Computed values

With DFT (r2SCAN), we obtain for an O atom (bonded to 3 Ga; 2.88 Å from the defect) at interstitial H (charge -1; as H on metal; nearest metals Ga at 1.6 Å, Ga at 3.3 Å, Ga at 3.4 Å, Ga at 3.5 Å and Ga at 3.5 Å) in amorphous Ga-Zn oxide (Ga:Zn = 2:1) (remark: such values missed their lab check; a learned potential made the glass; usually not the lowest form at this charge) a ¹⁷O C_Q of 5.39 MHz and an EFG asymmetry parameter η of 0.31.
Calculations on the polar Pca2₁ phase of ZrO2 with 6.25 cat.% Al and 6.25 cat.% Ta (coherent with the (001) plane of the polar phase at +2% biaxial strain, in its own most stable orientation, one SQS supercell (Zr28Al2Ta2O64)) with HSE06 on r²SCAN+rVV10 geometries (remark: not checked against measurements) yield a calculated Eg (counting any defect levels) of 5.34 eV.
Calculations on the band of the Si-N stretch of NH2 bonded to Si (mixed with the motion of the slab's own bonds; 6 modes per cell) at the reacting site before the step N-H* + HfCl4 → N-HfCl3* + HCl on β-Si3N4(10-10) with surface densities of 4.5 nm⁻² for NH2 and 4.5 nm⁻² for NH (lateral cell size 1.3 nm²) with r²SCAN+rVV10 (remark: not checked against measurements) yield an infrared band strength per cell for out-of-plane polarisation of 220 km/mol.
Calculations on an In atom (bonded to 5 O at 2.03 to 2.32 Å) in amorphous In-Ga-Zn oxide (In:Ga:Zn = 10:1:1) (defect-free, quenched sample 5) with DFT (r2SCAN) (remark: such values missed their lab check, which had only other elements; a learned potential made the glass) yield a ¹¹⁵In quadrupolar coupling constant C_Q of 316 MHz and an EFG asymmetry parameter η of 0.43.
Calculations on the polar Pca2₁ phase of Hf0.5Zr0.5O2 with 3.12 cat.% Sr and 3.12 cat.% W (stress-free, one Hf15Zr15SrWO64 SQS, monodomain, 1 = long axis, 3 = polarization direction with fluorite as the nonpolar reference) with hybrid DFT (HSE06) (remark: not checked against measurements) yield a C44 of 89 GPa, a C55 of 74 GPa and a C66 of 118 GPa.
Calculations on a pair made of Zr-site La and Hf-site Ti (La_Zr–Ti_Hf) in ordered Hf0.5Zr0.5O2 in Pc (polar orthorhombic phase, Hf and Zr in alternate (001) planes, charge 0, spin 1/2, about C1 symmetry, nucleus: Zr with 7 O at 2.03 to 2.29 Å, 2.17 Å from the atom with the most spin) with r²SCAN on HSE06 geometries (remark: a lower, rearranged state exists; the isotropic part lacks core polarization; in a test radical the isotropic part was over 25% off the all-electron value) yield a Zr-91 spin-dipolar hyperfine constant A_dip (A∥ = A_iso + 2A_dip) of -0.46 MHz.
Calculations on the reaction Ir(EtCp)(CO)2* → Ir(CO)2* + (EtCp)* on Ir(111) precovered with 7.4 O per nm² (1.61 nm² cell) with optB88-vdW//rev-vdW-DF2 (remark: the same calculation in rev-vdW-DF2 missed its lab check on clean surfaces' barriers) yield an activation barrier relative to the adsorbed reactant of 0.38 eV, an energy of the activated complex relative to the reactant in the gas phase of -1.53 eV and a coverage-induced shift of the transition-state energy from its clean-surface value, both relative to the gas phase of 1.61 eV.
With HSE06 ΔSCF, we obtain for an O atom (bonded to 1 Si at 1.59 Å and 1 Ga at 1.78 Å with an angle of 123°; 2.8 Å from the defect's centre; 1.5 Å into the amorphous SiO2 from the interface at the N face (000-1) of GaN) at an N dangling bond (backed by three Ga) with S in place of the N (charge 0; 0.4 Å into the GaN from the interface at the N face (000-1) of GaN) in a stack of SiO2 on the polar faces of GaN (remark: atoms' shifts narrowly missed their lab check; one small model of the interface) a ΔEB(O 1s) referenced to the average line position inside the a-SiO2 layer without the defect of -1.48 eV.
With TASK, we obtain for near-interface N_O plus H in an a-Al2O3/a-In3GaZn2O8 stack (6.9 Å from interface 1 on the amorphous In3GaZn2O8 side) (remark: one site in one model; shallow levels aren't counted; includes a wider rearrangement of the stack; a more oxidized form may be more stable; its depth differs with its charge) a q(EF = E_VBM), a-In3GaZn2O8 of 6 e and a thermodynamically stable charge state for EF at the a-In3GaZn2O8 CBM of 0.00 e.
With hybrid DFT (HSE06), we obtain for a pair made of Si-site B and a Na interstitial defect (B_Si–Na_i) in alpha-quartz SiO2 (charge +1, spin 1/2, about C1 symmetry, nucleus: O with 2 Si at 1.60 to 1.62 Å, 2.5 Å from the atom with the most spin) (remark: not fully relaxed) a ¹⁷O isotropic hyperfine coupling constant of -17.0 MHz, an anisotropic part b of the ¹⁷O hyperfine interaction (A∥ = a_iso + 2b) of -11.1 MHz, a ¹⁷O quadrupole coupling constant of -4.90 MHz, an EFG asymmetry parameter η of 0.16, a Voronoi spin population of the atom of 0.059 electrons and a spin-up minus spin-down s occupation in the atom's PAW sphere of 0.003 electrons.
With r²SCAN + T-matrix and Boltzmann transport, we obtain for interstitial Ti in BN in F-43m (neutral, 1e20 defects/cm³) (remark: this method missed its lab check) a phonon thermal conductivity at 200 K of 479 W m⁻¹ K⁻¹, a phonon thermal conductivity at 400 K of 222 W m⁻¹ K⁻¹ and a phonon thermal conductivity at 600 K of 186 W m⁻¹ K⁻¹.
With rev-vdW-DF2, we obtain for HCO on the (321) surface of molybdenum precovered with 3.0 (CH3)3CN species per nm² (simulation cell of 1.67 nm² in the surface plane) (remark: the layer has a lower arrangement that the search missed; the search may have missed a lower arrangement of the layer) a net Bader charge of the adsorbate of -1.24 e, a work function change upon adsorption, ΔΦ of 0.02 eV and a wavenumber of the stiffest harmonic adsorbate mode of 2360 cm⁻¹.
With DFT (r2SCAN), we obtain for C on O's site with added H near the interface of amorphous SiO2 on β-Ga2O3(-201) (site 3.2 Å deep in the β-Ga2O3 layer from interface 1) (remark: one site in one model; one charge is only metastable; the passivant doesn't stay bonded at the defect; includes a wider rearrangement of the stack; an unsure charge correction; its depth differs with its charge; the same calculation in HSE06 missed its lab check) a (+5/+4) charge transition level above the VBM of β-Ga2O3 of 3.54 eV.
Calculations on an O vacancy near the interface of Al2SiO5 on GaN(0001) (2.4 Å into the amorphous Al2SiO5 from interface 1, the Ga face, (0001), of GaN against Al2SiO5, total charge +1, reaction: among the atoms of Si-H-Si, a step that breaks O-Al, O-Si, O-Al and Si-H and forms O-H, Al-O and Si-Si) with HISS + transition-state theory with a kT/h prefactor (remark: one path at one site in one model; a more direct path may be much lower; the products have a lower arrangement; not checked against measurements) yield a log10(k_rev/s⁻¹) with zero-point energy correction at 125 °C of -11.6 and a log10(k_rev/s⁻¹) with zero-point energy correction at 400 °C of -1.3.
Calculations on the band of the symmetric Ru-C stretch of CH bonded to two C and Ru (one mode per cell) at the reacting site after the step O-H* + RuCp2 → O-Ru(C5H5)* + CpH on hydroxylated α-Al2O3(0001) (15.3 bridging OH/nm²) (lateral cell size 1.4 nm²) with r²SCAN+rVV10 (remark: not checked against measurements; the product may have lower forms; less sure, as it couples to atoms that were held) yield an infrared band strength per cell for out-of-plane polarisation of 3.8 km/mol.
Calculations on the reaction cyclo[C(CH3)(O)CHCHCHCH]* → CH3C(O)CHCHCHCH* on Pt(111) with rev-vdW-DF2 yield a breaking C–C bond length in the transition state of 2.25 Å, an abs(ν_imag) at the TS, rigid slab of 396 cm⁻¹, a net adsorbate charge at the transition state from Bader analysis of -0.15 e and a ΔZPE‡ (forward) of -0.08 eV.
With r²SCAN+rVV10, we obtain for the etch step Cl2(g) → Cl (on a further I) + Cl (on the site's own Ge), with none of the surface's bonds parted, and I-I formed (the first reaction of Cl2 near the Ge-Ge dimer bond of (*Ge)2(*GeI)GeI) on I-terminated Ge(100)-(2×1), one I per dimer atom (lateral cell area of 1.28 nm²) (remark: this method missed its lab check on barriers; a lower path may exist; another bond may react more easily) an Ea from the adsorbed state of 1.02 eV, a transition-state energy vs. reactants at infinite separation of 0.75 eV, an activation barrier in the reverse direction of 0.52 eV and a largest cumulative energy rise between any state and a later one on the reaction pathway of 1.02 eV.
Calculations on a pair made of La-site Zr and the O vacancy (Zr_La–V_O) in hexagonal La2O3 in P-3m1 (most stable configuration of each charge state) with hybrid DFT (HSE06) (remark: its two charges lie on unlike sites or axes; not checked against measurements) yield a (2+/1+) thermodynamic transition level above the valence band edge of 4.14 eV, a ∂(ε(+2/+1) − E_VBM)/∂P of 28 meV/GPa and a pressure coefficient of EC − ε(+2/+1) of -23 meV/GPa.
With hybrid DFT (HSE06), we obtain for the Y vacancy (V_Y) in cubic Y2O3 (Y site, CN = 6 (O), d_avg = 2.28 Å, M = 0 μB (q = -1), 1 μB (q = -2), metastable at q = -2) (remark: one charge is never the lowest (negative U); a lower electronic state was found; from an extrapolated curve; such values missed their lab check) a relaxation energy in charge state -2, from the equilibrium geometry of charge state -1 of 4.49 eV.
Calculations on an O atom (bonded to 4 In at 2.07 to 2.49 Å) in In2O3 (amorphous) (defect-free quenched configuration #5) with HSE06 on r²SCAN geometries (remark: such values missed their lab check; a learned potential made the glass) yield a ¹⁷O C_Q of -1.40 MHz.
With hybrid DFT (HSE06), we obtain for a Pt interstitial defect (Pt_i) in ordered Ga0.75Al0.25P in P-43m (alloy with an ordered atomic arrangement) a Pt–P nearest-neighbour bond length for charge +1 of 2.24 Å and a Pt–P nearest-neighbour bond length for charge 0 of 2.34 Å.
Calculations on the elementary step SiH3CH3* → SiH2CH3* + H* on CoSi2(111) (Si termination) with CH3 pre-adsorbed at 5.4 per nm² (simulation cell of 1.12 nm² in the surface plane) with harmonic transition-state theory on r²SCAN+rVV10//rev-vdW-DF2 (remark: the same calculation in rev-vdW-DF2 missed its lab check on clean surfaces' barriers; the surface itself rearranges; DFT didn't follow the whole path) yield a decadic logarithm of the forward rate coefficient in s⁻¹ at 200 °C of 5.5, a decadic logarithm of the forward rate coefficient in s⁻¹ at 300 °C of 6.6, a decadic logarithm of the forward rate coefficient in s⁻¹ at 400 °C of 7.4, a log10 of the backward rate constant in site⁻¹ s⁻¹ at 300 °C and unit coverages of -0.6 and a log10(reaction probability per collision from the gas) at 300 °C, site blocking by the layer ignored of -5.9.
With r²SCAN-D4/SMD//B3LYP-D4, we obtain for the aqueous cleavage of the Si-Ge bond of Si(GeH3)3-GeH3 (a cluster model of SiGe) by F⁻ with NH4⁺ (3 further explicit waters, etchant at 1 mol/L, its parts already together, associative path) (remark: this method missed its lab check) a relative Gibbs energy of the post-reaction complex (25 °C, separated reactants as zero) of 20.2 kJ/mol.
With BEEF-vdW on rev-vdW-DF2 geometries, we obtain for an ordered monolayer of the phosphonic acid C6H2F5O3P (R-PO(OH)2 → RPO3H* + ½ H2, R = pentafluorophenyl) on bare Al(111) surface (molecular coverage 4.15 nm⁻², 2 per periodic cell) (remark: this kind of calculation missed its lab check; such changes were mostly too negative; a thicker slab binds a little more weakly) a ΔΦ of -0.13 eV.
Calculations on the AlH2Br* → AlH2* + Br* step on Al-terminated D0₂₃-ZrAl3(110) with rev-vdW-DF2 (remark: this method puts whole depositions too far uphill) yield a reaction energy at infinite separation of the adsorbed species of 0.09 eV.
Calculations on migration of the He interstitial in Ti5Si3 in P6_3/mcm with RPBE on rescaled r²SCAN geometries (remark: not checked against measurements) yield a 3D migration energy barrier Em without zero-point correction of 2.28 eV and a migration energy Em for three-dimensional diffusion including r2SCAN ZPE of 2.30 eV.
With PBE0-D4//rev-vdW-DF2, we obtain for gaseous SnC2H6S in the saturated vapor over solid Sn3(Me)6S3 (crystal of discrete molecules packed in P21/c, 8 f.u. in the primitive cell) (remark: the same calculation in rev-vdW-DF2 missed its lab check on differences between like compounds; melting and decomposition are ignored; this method overstates metal-organics' vapor pressures, on average over tenfold) an equilibrium mole fraction at the temperature corresponding to a vapor pressure of 1 mmHg of 2.6e-16.
Calculations on an O atom (bonded to 1 In and 3 Zn; 3.98 Å from the defect) at an O vacancy holding one H (charge -1; as H on metal; the missing O was bonded to 4 Zn; nearest metals Zn at 1.8 Å, Zn at 1.9 Å, Zn at 2.1 Å, Zn at 2.1 Å and Ga at 3.5 Å) in amorphous mixed oxide of indium, gallium and zinc in the atomic proportions 5:1:6 with DFT (r2SCAN) (remark: such values missed their lab check; a learned potential made the glass; it may ionize in a larger cell; metals trap two of the electrons, and in HSE06 such forms are almost never as stable as charge +1; the sign means little, as η is near 1) yield a ¹⁷O C_Q of 2.45 MHz and an EFG asymmetry parameter η of 0.92.
With DFT (r2SCAN), we obtain for LiTaO3 in R3c (LiNbO3 prototype, isotropic in-plane tensile strain in (11-20), out-of-plane dimension relaxed) (remark: past the first instability in r2SCAN) an out-of-plane strain at 8% biaxial strain of -3.8 %, an out-of-plane strain at 10% biaxial strain of -4.4 %, an out-of-plane strain at 12% biaxial strain of -5.6 %, an out-of-plane strain at 14% biaxial strain of -7.0 %, an out-of-plane strain at 15.2% biaxial strain of -7.6 % and an out-of-plane strain at 16% biaxial strain of -8.2 %.
Calculations on the aqueous conversion of [Ni(H2O2)(O2)(H2O)4]⁺ (octahedral, quartet, ligand bound by 1 O and 1 OH, protonated at O and coordinated O) to [Ni(H2O2)(O2)(H2O)3]⁺ (octahedral, doublet, ligand bound by 2 O and 1 OH, protonated at O and coordinated O) (balanced by liquid water; ligand, in any protonation state: peroxide) with PBE0-D3(BJ)/SMD//B3LYP-D4 with no outer waters (remark: not checked against measurements; a ligand is largely a radical, so the oxidation state is only formal) yield a standard Gibbs energy change at 25 °C of 68.5 kJ/mol.
With DFT (r2SCAN), we obtain for a pair made of a Si antisite on the C site and the C vacancy (Si_C–V_C) in 4H-SiC in P6_3mc (4H polytype, charge +1, C1 symmetry, atom: the defect's Si, with 4 Si as neighbours) a largest eigenvalue of the on-site force-constant matrix (all other atoms held fixed) of 27.4 eV/Å², an on-site IFC (intermediate axis, other atoms fixed) of 25.8 eV/Å² and a smallest eigenvalue of the on-site force-constant matrix with all other atoms held fixed of 21.6 eV/Å².
With hybrid DFT (HSE06), we obtain for O-site P (P_O) in beta-Ga2O3 in C2/m (O site, CN = 3 (Ga), d_avg = 1.91 Å, M = 0 μB (q = +1), 1 μB (q = 0), metastable at q = +1) (remark: a lower electronic state was found; one charge is never the lowest (negative U); other motions may carry the capture; one vibration describes it poorly; the host also self-traps holes; from an extrapolated curve; such barriers missed their lab check, and real ones can be far lower) a Marcus activation energy for hole capture by the defect in charge state 0 of 0.08 eV.